| compound | symmetry | system | functional | remark | highest zone-center phonon frequency [cm-1] |
|---|---|---|---|---|---|
| ordered Hg₀.₈Cd₀.₂Se₀.₄Te₀.₆ | Imm2 | lattice fixed to that of Hg₄ZnSe₂Te₃ | PET-OMat-S (machine-learned potential) | without LO-TO splitting | 170 |
| CaLaPdGa | F4̄3m | - | DFT-r2SCAN | without LO-TO splitting | 176 |
| K₂TlAsI₆ | R3 | - | DFT-r2SCAN | without LO-TO splitting | 130 |
| HfTa₃C₂N₂ | P3m1 | - | MACE-MPA-0 (machine-learned potential) | without LO-TO splitting | 452 |
| AuSnBi | F4̄3m | - | DFT-HSE06 | without LO-TO splitting | 91 |
| K₄CaSnSe₂Te₂ | Pm | - | DFT-r2SCAN | without LO-TO splitting | 258 |
| hexagonal close-packed Mn | - | - | DFT-PBEsol | without LO-TO splitting | 148 |
| RbAuS | Cmcm | lattice fixed to that of KAuS | MACE-MPA-0 (machine-learned potential) | doubtful: it relaxed to a cell whose proportions differ from the given one's by over 8%; without LO-TO splitting | 345 |
| SrAlLaIn | P4mm | - | DFT-HSE06 | without LO-TO splitting | 185 |
| Sc₃C₂ | R3̄m | - | DFT-HSE06 | without LO-TO splitting | 633 |
| chalcopyrite CuGaTe₂ | - | - | HISS+SOC | without LO-TO splitting | 216 |
| CaIn2PbCl6 | R3 | - | PET-MAD-S 1.6 (machine-learned potential) | without LO-TO splitting | 250 |